DFT results

Calculations on an In atom (bonded to 6 O; 2.71 Å from the defect) at interstitial H (charge +1; as a hydroxyl; nearest metals Ga at 2.4 Å, In at 2.6 Å, In at 2.7 Å, In at 2.9 Å and Ga at 3.1 Å) in In-Ga-O in the amorphous phase (In:Ga at. ratio 1:2) with LAK on r2SCAN geometries (remark: such values missed their lab check, which had only other elements; a learned potential made the glass) yield a nuclear quadrupole interaction constant C_Q(¹¹⁵In) of 207 MHz.
Calculations on Ar at the Σ19 (116)[1-10] symmetric tilt grain boundary in bcc Mo (one solute atom per 0.61 nm²) with PBEsol (remark: only its sign in r2SCAN was checked against measurements) yield a Rice-Wang change in work of separation per solute atom, solute at its most stable site on either fracture surface (negative if embrittling) of -5.45 eV.
Calculations on the Al–H complex (Al_Si–H_i) in zircon-type hafnium orthosilicate (charge +1, spin 1/2, about C1 symmetry, nucleus: O with 1 Si at 1.63 Å and 2 Hf at 2.11 to 2.31 Å, 2.83 Å from the atom with the most spin) with r2SCAN on HSE06 geometries yield a spin density integrated over the atom's Voronoi cell of 0.032 electrons.
With r2SCAN ΔSCF on r2SCAN+rVV10 geometries, we obtain for a Br atom (bonded to Ti, and to Ti of the surface; Br-Ti 2.87 Å, Br-surface Ti 2.71 Å; one of 2 alike) of intact adsorbed TiBr4 on bare C54-TiSi2(001) (coverage 0.64 per nm²) (remark: its lab check passed, but had no case like this; the thin slab distorts; the surface is metastable, as it has a lower form; partly dissociated, with a bond stretched by over 18%) a Br 3d5/2 BE (vs. EF, one-point calibration to experiment) of 68.96 eV.
Calculations on the band of the symmetric Si-O stretch of O bonded to two Si (mixed with the Si-C stretch of CH2 bonded to C and Si; skeletal bend at Si bonded to C and three O; one mode per cell) at the reacting site after the step O-H* + Si(nPr)(OMe)3 → O-Si(nPr)(OMe)2* + MeOH on α-cristobalite SiO2(101) with 4.9 single silanols per nm² (1.6 nm² cell) with rev-vdW-DF2 (remark: the product may have lower forms) yield an average bond length for the stretching mode of 1.629 Å.
With ωB97M-V//r2SCAN+rVV10, we obtain for the reaction OH* + NH3 → NH2* + H2O (surface group's replacement) on hydroxylated (111) surface of bixbyite-type In2O3, bearing 3.4 bridging OH groups per square nanometre (1.78 nm² cell) (remark: not checked against measurements) a reactant adsorption energy (negative if bound) of -1.07 eV, a reaction energy after desorption of the gaseous product, relative to the separated reactants of 0.29 eV, a ΔE_rxn from the separated reactants to the adsorbed products, prior to desorption of -0.45 eV and a desorption energy of the gaseous product of 0.74 eV.
Calculations on a surface Si atom (bonded to Si and 2 Ge, and to C of the adsorbate; 0.7 Å below the adsorbate-free surface's top heavy atom) beside intact adsorbed CO on clean Si0.5Ge0.5(100)-p(2×2) with buckled dimers (coverage 0.82 per nm²) with PBEsol ΔSCF on r2SCAN+rVV10 geometries (remark: one random arrangement of the alloy) yield a Si 2p3/2 binding energy (referenced to the vacuum level of the adsorbate-free surface, calibrated to one measured line) of 104.89 eV and a ΔBE(Si 2p3/2) vs. the substrate peak of 0.60 eV.
Calculations on hexagonal 4H-SiC(11-20), initially bare, with H adsorbed at 1.9 per nm² (1.07 nm² cell) with r2SCAN+rVV10 (remark: from a provisional projection) yield a mean H-C ICOHP for added hydrogen bonded to 1 C of -7.95 eV and an ICOBI-derived mean bond order of H–C bonds formed by added H having 1 C in the first coordination shell of 0.90.
With HSE06, we obtain for S replacing one Si atom near the interface of the Si4O5N2/Si(001) stack after H addition (2.9 Å into the Si from interface 1) (remark: one site in one model; not checked against measurements) a binding energy of H relative to a free H atom (positive if bound), charge state +1 before and after binding of 2.95 eV, a binding energy of H relative to a free H atom (positive if bound), charge state 0 before and after binding of 2.77 eV, an E_bind (isolated H atom reference, EF = E_VBM(Si), > 0 if bound) of 2.69 eV, a BE relative to gas-phase atomic H (EF = (EC + EV)/2 of Si, positive = favorable binding) of 2.95 eV and a binding energy relative to an isolated H atom with the Fermi level at the Si conduction band minimum (positive = bound) of 2.77 eV.
Calculations on In-site Ca (CaIn) in indium gallium zinc oxide (space group #160) with HSE06 yield an off-center displacement of Ca (charge state +1) of 0.07 Å.
Calculations on an added F atom (bonded to 3 Ti at 2.04 to 2.47 Å and 1 Hf at 2.69 Å; 0.6 Å outside the electrode's outer plane) at interstitial F (0.6 Å outside the electrode's outer plane) in a stack of stack of HfO2 (monoclinic, (010) orientation) between TiN(001) electrodes with its oxygen content raised by 7.5 atoms/nm² with r2SCAN ΔSCF (remark: atoms' shifts narrowly missed their lab check; one small model of the interface; includes a wider rearrangement of the stack; atoms move off their sites; the oxide's binding energies are probably too high) yield a F 1s core-electron binding energy (CEBE) from the Fermi level, with one-line calibration to experiment of 685.10 eV.
Calculations on a single Co adatom on Rh(111) under 1.5% of biaxial tension with transition-state theory on RPBE with PBEsol's prefactor (remark: not checked against measurements) yield a jump rate per path along the easiest diffusion direction at 25 °C of 2.6e+09 s⁻¹, a jump rate per path along the easiest diffusion direction at 100 °C of 1.1e+10 s⁻¹, a jump rate per path along the easiest diffusion direction at 250 °C of 5.7e+10 s⁻¹ and a jump rate per path along the easiest diffusion direction at 400 °C of 1.4e+11 s⁻¹.
Calculations on Fe hopping between interstitial positions in rutile stannic oxide (space group #136) (path: the lowest for long-range travel along one line, charge +3) with PBEsol (remark: not checked against measurements) yield a migration energy of 0.11 eV and a migration volume (positive if pressure raises the barrier) of 1.9 Å³.
With HSE06, we obtain for Hf-site Lu (LuHf) in polar orthorhombic hafnia (space group #29) (charge +1, spin 1, about C1 symmetry, nucleus: Hf with 7 O at 2.05 to 2.21 Å, 2.16 Å from the atom with the most spin) (remark: a lower, rearranged state exists; the electron may be partly the host's own) a spin density integrated over the atom's Voronoi cell of -0.018 electrons, a s-orbital spin population in the atom's PAW sphere of -0.001 electrons, a p-orbital spin population in the atom's PAW sphere of -0.001 electrons and a d-orbital spin population in the atom's PAW sphere of -0.018 electrons.
With r2SCAN-D4/SMD//B3LYP-D4, we obtain for NH2O⁻-induced Ge–Ge cleavage of Ge(GeH3)3-GeH3 in water (cluster model for Ge) (3 further explicit waters, etchant at 1 mol/L, direct path with no adduct) (remark: this method missed its lab check; ωB97M-V's barriers for Ge and SiGe are far above those from measured etch rates) a free energy of activation ΔG_act (25 °C, max. rise from reactants or any prior minimum) of 123.0 kJ mol⁻¹ and a log10 of the Eyring rate constant per bond (s⁻¹) at 25 °C and 1 M etchant of -8.7.
Calculations on interfacial diffusion of B at the Rh(111)/α-Al2O3(0001) coincidence interface with Al termination (matched at 3:1 surface cells, rotated by 30°, Al2O3 strained by -2.2% and -2.2%) with RPBE (remark: the same calculation in r2SCAN missed its lab check; an idealized interface; the cell's two interfaces act on each other across the thin layer) yield an activation enthalpy of diffusion in the [-101] direction, including any defect formation enthalpy of 1.27 eV and an activation enthalpy of diffusion in the [1-21] direction, including any defect formation enthalpy of 1.27 eV.